Calculated properties

When gaseous Ta(O)Me3 (name: trimethyloxotantalum) is calculated with binary-encounter-Bethe (BEB) theory on Hartree-Fock orbitals with an ωB97M-V threshold (remark: not checked against measurements; Hartree-Fock's electronic state may differ from DFT's), the maximum total electron-impact ionization cross section is 14.6 Å² and the electron energy E_max at peak ionization cross section is 76 eV.

We ran binary-encounter-Bethe (BEB) theory on Hartree-Fock orbitals with an ωB97M-V threshold on gaseous BMeEt (name: ethyl(methyl)boron) (remark: not checked against measurements) and found that its maximum total electron-impact ionization cross section is 10.8 Å² and its electron energy E_max at peak ionization cross section is 71 eV.

When gaseous CrOCl2 (name: dichlorooxochromium) is calculated with binary-encounter-Bethe (BEB) theory on Hartree-Fock orbitals with an ωB97M-V threshold (remark: not checked against measurements; its ionization threshold is unsure; Hartree-Fock's electronic state may differ from DFT's), the maximum total electron-impact ionization cross section is 9.99 Å² and the electron energy E_max at peak ionization cross section is 79 eV.

When gaseous Mo(NtBu)2(NMe2) (name: bis(tert-butylimido)(dimethylamido)molybdenum) is calculated with binary-encounter-Bethe (BEB) theory on Hartree-Fock orbitals with an ωB97M-V threshold (remark: not checked against measurements; Hartree-Fock's electronic state may differ from DFT's), the maximum total electron-impact ionization cross section is 36.7 Å² and the electron energy E_max at peak ionization cross section is 76 eV.

When gaseous C4F10 (name: decafluorobutane) is calculated with binary-encounter-Bethe (BEB) theory on Hartree-Fock orbitals with an ωB97M-V threshold (remark: its ionization threshold is unsure), the maximum total electron-impact ionization cross section is 14.0 Å².

When gaseous Rh(OAc)2 (name: bis(acetato)rhodium) is calculated with binary-encounter-Bethe (BEB) theory on Hartree-Fock orbitals with an ωB97M-V threshold (remark: not checked against measurements; Hartree-Fock's electronic state may differ from DFT's), the maximum total electron-impact ionization cross section is 17.9 Å² and the electron energy E_max at peak ionization cross section is 92 eV.

We ran binary-encounter-Bethe (BEB) theory on Hartree-Fock orbitals with an ωB97M-V threshold on gaseous AcOnBu (name: butyl acetate) and found that its maximum total electron-impact ionization cross section is 17.0 Å².

When gaseous SiFBrI2 (name: bromofluorodiiodosilane) is calculated with binary-encounter-Bethe (BEB) theory on Hartree-Fock orbitals with an ωB97M-V threshold (remark: not checked against measurements), the maximum total electron-impact ionization cross section is 16.6 Å² and the electron energy E_max at peak ionization cross section is 62 eV.

We ran binary-encounter-Bethe (BEB) theory on Hartree-Fock orbitals with an ωB97M-V threshold on gaseous Ir(MeCp)(cod) (name: (1,5-cyclooctadiene)(methylcyclopentadienyl)iridium) (remark: not checked against measurements; Hartree-Fock's electronic state may differ from DFT's) and found that its maximum total electron-impact ionization cross section is 38.9 Å² and its electron energy E_max at peak ionization cross section is 74 eV.

We ran binary-encounter-Bethe (BEB) theory on Hartree-Fock orbitals with an ωB97M-V threshold on gaseous NiCl2(PH3) (name: dichloro(phosphine)nickel) (remark: not checked against measurements; its ionization threshold is unsure; Hartree-Fock's electronic state may differ from DFT's) and found that its maximum total electron-impact ionization cross section is 13.3 Å² and its electron energy E_max at peak ionization cross section is 72 eV.

We ran binary-encounter-Bethe (BEB) theory on Hartree-Fock orbitals with an ωB97M-V threshold on gaseous Re(OH) (name: hydroxorhenium) (remark: not checked against measurements; Hartree-Fock's electronic state may differ from DFT's) and found that its maximum total electron-impact ionization cross section is 7.13 Å² and its electron energy E_max at peak ionization cross section is 72 eV.

We ran binary-encounter-Bethe (BEB) theory on Hartree-Fock orbitals with an ωB97M-V threshold on gaseous AlH(vinyl) (name: hydrido(vinyl)aluminium) (remark: not checked against measurements) and found that its maximum total electron-impact ionization cross section is 9.01 Å² and its electron energy E_max at peak ionization cross section is 60 eV.

We ran binary-encounter-Bethe (BEB) theory on Hartree-Fock orbitals with an ωB97M-V threshold on gaseous Ta(NtBu)(NEtMe)3 (name: (tert-butylimido)tris(ethylmethylamido)tantalum (TBTEMT)) (remark: not checked against measurements; Hartree-Fock's electronic state may differ from DFT's) and found that its maximum total electron-impact ionization cross section is 47.8 Å² and its electron energy E_max at peak ionization cross section is 76 eV.

We ran binary-encounter-Bethe (BEB) theory on Hartree-Fock orbitals with an ωB97M-V threshold on gaseous As(vinyl)2 (name: divinylarsenic) (remark: not checked against measurements) and found that its maximum total electron-impact ionization cross section is 13.5 Å² and its electron energy E_max at peak ionization cross section is 67 eV.

When gaseous Si(vinyl)F2 (name: difluoro(vinyl)silicon) is calculated with binary-encounter-Bethe (BEB) theory on Hartree-Fock orbitals with an ωB97M-V threshold (remark: not checked against measurements), the maximum total electron-impact ionization cross section is 8.79 Å² and the electron energy E_max at peak ionization cross section is 87 eV.

When gaseous TiCl3(NHMe) (name: trichloro(methylamido)titanium) is calculated with binary-encounter-Bethe (BEB) theory on Hartree-Fock orbitals with an ωB97M-V threshold (remark: not checked against measurements; Hartree-Fock's electronic state may differ from DFT's), the maximum total electron-impact ionization cross section is 16.7 Å² and the electron energy E_max at peak ionization cross section is 75 eV.

We ran binary-encounter-Bethe (BEB) theory on Hartree-Fock orbitals with an ωB97M-V threshold on gaseous In(AsH3) (name: (arsine)indium) (remark: not checked against measurements) and found that its maximum total electron-impact ionization cross section is 10.9 Å² and its electron energy E_max at peak ionization cross section is 52 eV.

We ran binary-encounter-Bethe (BEB) theory on Hartree-Fock orbitals with an ωB97M-V threshold on gaseous PbOCl2 (name: dichlorooxolead) (remark: not checked against measurements; too low, as an outer core shell is left out) and found that its maximum total electron-impact ionization cross section is 10.7 Å² and its electron energy E_max at peak ionization cross section is 73 eV.

When gaseous CH3CF2 (name: 1,1-difluoroethyl radical) is calculated with binary-encounter-Bethe (BEB) theory on Hartree-Fock orbitals with an ωB97M-V threshold, the maximum total electron-impact ionization cross section is 6.15 Å².

When gaseous ReMe (name: methylrhenium) is calculated with binary-encounter-Bethe (BEB) theory on Hartree-Fock orbitals with an ωB97M-V threshold (remark: not checked against measurements; Hartree-Fock's electronic state may differ from DFT's), the maximum total electron-impact ionization cross section is 8.91 Å² and the electron energy E_max at peak ionization cross section is 64 eV.

When gaseous NbH5 (name: niobium pentahydride) is calculated with binary-encounter-Bethe (BEB) theory on Hartree-Fock orbitals with an ωB97M-V threshold (remark: not checked against measurements; Hartree-Fock's electronic state may differ from DFT's), the maximum total electron-impact ionization cross section is 7.46 Å² and the electron energy E_max at peak ionization cross section is 63 eV.

When gaseous IrCl2Br (name: bromodichloroiridium) is calculated with binary-encounter-Bethe (BEB) theory on Hartree-Fock orbitals with an ωB97M-V threshold (remark: not checked against measurements; Hartree-Fock's electronic state may differ from DFT's), the maximum total electron-impact ionization cross section is 14.2 Å² and the electron energy E_max at peak ionization cross section is 73 eV.

When gaseous GeF3(NH2) (name: aminotrifluorogermane) is calculated with binary-encounter-Bethe (BEB) theory on Hartree-Fock orbitals with an ωB97M-V threshold (remark: not checked against measurements), the maximum total electron-impact ionization cross section is 7.29 Å² and the electron energy E_max at peak ionization cross section is 107 eV.

When gaseous SnH(NH2)3 (name: triamidohydridotin) is calculated with binary-encounter-Bethe (BEB) theory on Hartree-Fock orbitals with an ωB97M-V threshold (remark: not checked against measurements), the maximum total electron-impact ionization cross section is 11.7 Å² and the electron energy E_max at peak ionization cross section is 74 eV.

When gaseous VO(OMe)2 (name: dimethoxooxovanadium) is calculated with binary-encounter-Bethe (BEB) theory on Hartree-Fock orbitals with an ωB97M-V threshold (remark: not checked against measurements; its ionization threshold is unsure; Hartree-Fock's electronic state may differ from DFT's), the maximum total electron-impact ionization cross section is 13.0 Å² and the electron energy E_max at peak ionization cross section is 90 eV.

We ran binary-encounter-Bethe (BEB) theory on Hartree-Fock orbitals with an ωB97M-V threshold on gaseous MoCl (name: molybdenum monochloride) (remark: not checked against measurements; Hartree-Fock's electronic state may differ from DFT's) and found that its maximum total electron-impact ionization cross section is 9.20 Å² and its electron energy E_max at peak ionization cross section is 64 eV.

When gaseous SnCl3(NC4H8) (name: trichloro(pyrrolidino)tin) is calculated with binary-encounter-Bethe (BEB) theory on Hartree-Fock orbitals with an ωB97M-V threshold (remark: not checked against measurements), the maximum total electron-impact ionization cross section is 23.4 Å² and the electron energy E_max at peak ionization cross section is 74 eV.

We ran binary-encounter-Bethe (BEB) theory on Hartree-Fock orbitals with an ωB97M-V threshold on gaseous WH2Cl4 (name: tetrachlorodihydridotungsten) (remark: not checked against measurements; Hartree-Fock's electronic state may differ from DFT's) and found that its maximum total electron-impact ionization cross section is 16.7 Å² and its electron energy E_max at peak ionization cross section is 72 eV.

We ran binary-encounter-Bethe (BEB) theory on Hartree-Fock orbitals with an ωB97M-V threshold on gaseous FeBr(CO) (name: bromo(carbonyl)iron) (remark: not checked against measurements; Hartree-Fock's electronic state may differ from DFT's) and found that its maximum total electron-impact ionization cross section is 9.41 Å² and its electron energy E_max at peak ionization cross section is 76 eV.

When gaseous Si(CH2SiMe3)F3 (name: trifluoro(trimethylsilylmethyl)silane) is calculated with binary-encounter-Bethe (BEB) theory on Hartree-Fock orbitals with an ωB97M-V threshold (remark: not checked against measurements), the maximum total electron-impact ionization cross section is 18.5 Å² and the electron energy E_max at peak ionization cross section is 83 eV.

We ran binary-encounter-Bethe (BEB) theory on Hartree-Fock orbitals with an ωB97M-V threshold on gaseous Mn(O2CH) (name: (formato)manganese) (remark: not checked against measurements; Hartree-Fock's electronic state may differ from DFT's) and found that its maximum total electron-impact ionization cross section is 7.67 Å² and its electron energy E_max at peak ionization cross section is 90 eV.

When gaseous Te(OH)(OiPr) (name: hydroxo(isopropoxo)tellurium) is calculated with binary-encounter-Bethe (BEB) theory on Hartree-Fock orbitals with an ωB97M-V threshold (remark: not checked against measurements), the maximum total electron-impact ionization cross section is 15.5 Å² and the electron energy E_max at peak ionization cross section is 76 eV.